Computed values

| Compound | Space group | System | Theory | Electron affinity [eV] |
|---|---|---|---|---|
| Cu2GaAlTe4(101) | I-4 | Te-terminated, with Al beneath, from the bulk band edges | r2SCAN+rVV10 | 3.95 |